orthorhombic Sc2S2Se [No. 71] by M06 -> calculated smallest direct gap 3.231 eV
ZrOHI [R-3m], at 8 GPa by HSE06+D3(BJ) -> calculated smallest direct gap 3.232 eV
orthorhombic CdCu2SiSe4 [No. 31], shear strain of +4.5% between the [100] and [001] directions by SCAN0 -> calculated smallest direct gap 2.417 eV
cubic IrHfLiGe [No. 216] by LDA -> calculated smallest direct gap 1.750 eV